Calculated properties

With DFT-PBEsol, we obtain for YSc₃In₂N₆ (C2/m) (remark: without LO-TO splitting) a highest-frequency Γ mode without LO–TO splitting of 602 cm⁻¹. With HSE06@PBE, we obtain for the (010) surface of GeSiO4 (Cmmm) (12.3 Å film) a computed lowest direct bandgap of 4.387 eV. Calculations on Li₃NbTe₃S (R3m) with PET-OMAD-S (machine-learned potential) yield a Voigt–Reuss–Hill shear modulus of 4.49 GPa, a polycrystalline Young's modulus (Hill) of 11.55 GPa, an ω_max(Γ) of the simulation cell of 454.0 cm⁻¹, an alloy formation enthalpy from the P4̄3m parent compounds Li₃NbS₄ and Li₃NbTe₄ of -13.08 meV per atom, an isotropic Poisson ratio (VRH) of 0.286 and a polycrystalline longitudinal sound velocity of 2.081 km s⁻¹. Calculations on the Al₂PAs (112̄0) surface (R3m) (5.9 Å thick film) with PBE+D3(BJ) yield an electron affinity of 5.13 eV.